{"formula": "InAs7Se12", "sg": "Pmc21", "case": "carriers: electrons", "xc": "hybrid DFT (HSE06)", "electron mass in HSE06, in the lightest direction [mₑ]": 0.15, "electron mass in HSE06, in the heaviest direction [mₑ]": 3.76, "assured density-of-states mass of the electrons in HSE06 [mₑ]": 1.13, "complexity factor of the electrons in HSE06": 5.4, "assured complexity factor of the electrons in HSE06": 5.4, "least vertical distance from the electrons' band to the next, near its edge, in HSE06 [eV]": 0.00}
{"formula": "Ti₂SiO₅", "sg": "I4₁/amd", "xc": "DFT (r2SCAN)", "remark": "the crystal is unstable", "energy given off in reacting with ice [eV per molecule]": 1.51}
{"formula": "Ge₄S₅", "sg": "C2/m", "case": "start: r²SCAN", "xc": "G₀W₀@r2SCAN", "lifetime of electrons at 2 eV by G0W0 [fs]": 13.9, "inelastic mean free path of electrons at 2 eV by G0W0 [nm]": 7.4, "lifetime of holes at 2 eV by G0W0 [fs]": 6.2, "inelastic mean free path of holes at 2 eV by G0W0 [nm]": 2.5, "inelastic mean free path of electrons at 5 eV by G0W0 [nm]": 1.2}
{"formula": "Ni₂V₈O₁₅", "sg": "C2/c", "xc": "r2SCAN, from the optical spectrum", "plasma energy of the free electrons [eV]": 0.63}
{"formula": "ZnSb₂(001) surface", "sg": "P4₁2₁2", "xc": "r2SCAN+rVV10", "surface energy [J/m2]": 0.44}
{"formula": "Zn₂SeS", "sg": "R3m", "xc": "r2SCAN+rVV10", "shear modulus [GPa]": 32, "Young's modulus [GPa]": 85}
{"formula": "TlYS₄", "sg": "I4/mcm", "xc": "G₀W₀@r2SCAN, with spin-orbit coupling where it matters, at 300 K", "density-of-states mass of the electrons by G0W0 [mₑ]": 2.19}
{"formula": "NiPtRh2O6", "sg": "R3", "xc": "r2SCAN+U", "density [g/cm³]": 8.75, "energy above competing phases [meV/atom]": 54}
{"formula": "BaZn₁₃", "sg": "Fm3̄c", "xc": "DFT (r2SCAN)", "formation energy [eV/atom]": -0.22}
{"formula": "Ca₃AlSb₃", "sg": "Pnma", "xc": "r2SCAN+rVV10", "lattice thermal conductivity in its best direction at 300 K by the Boltzmann equation in r2SCAN [W/(m K)]": 2.79}
{"formula": "Lu₃SiSe₂", "sg": "Immm", "case": "spin-orbit: if heavy", "xc": "the Boltzmann equation for a metal (on r2SCAN's electron-phonon coupling, with PBEsol's spin-orbit correction)", "phonon-limited resistivity at 300 K in r2SCAN, with any correction for spin-orbit coupling [μΩ cm]": 18.28, "phonon-limited resistivity at 300 K along the best direction in r2SCAN, with any correction for spin-orbit coupling [μΩ cm]": 16.06, "ratio of the highest to the lowest resistivity by direction in r2SCAN, with any correction for spin-orbit coupling": 1.24, "mean free path of electrons at 300 K in r2SCAN, with any correction for spin-orbit coupling [nm]": 11.9, "Drude lifetime of the electrons at 300 K [fs]": 14.7, "resistivity at 300 K of a square wire 8 nm wide in r2SCAN, with any correction for spin-orbit coupling [μΩ cm]": 28.5}
{"formula": "La₅Sb₃", "sg": "P6₃/mcm", "case": "wavelength: 555, thickness: 10", "xc": "DFT (r2SCAN)", "yellowness b*": -3, "chroma C*": 3, "share of sunlight that a flat surface absorbs [%]": 56, "transmittance of daylight through a film 10 nm thick [%]": 42, "width of the hyperbolic range of photon energy [eV]": 0.00, "contrast of the reflectance between polarisations at 555 nm [points]": 3}
{"formula": "Y₃GaN₂", "sg": "P6₃/mmc", "xc": "DFT (r2SCAN)", "formation energy [eV/atom]": -1.44}
{"formula": "Cs7O2I3", "sg": "Cmmm", "case": "(110) surface", "xc": "r2SCAN+rVV10", "surface energy [J/m2]": 0.21}
{"formula": "Ga₂MoO₆", "sg": "P4₂/mnm", "xc": "DFT (r2SCAN)", "remark": "without LO-TO splitting", "highest zone-center phonon [cm-1]": 842}
{"formula": "KLaCd₂Te₂S₂", "sg": "P3̄m1", "case": "bands: hse06, direction: fastest, kelvin: 300, field: 100, length: 50", "xc": "ensemble Monte Carlo (on r2SCAN's valleys corrected by HSE06)", "remark": "still rising where the simulation ends", "maximum drift velocity of electrons [10⁷ cm/s]": 0.82}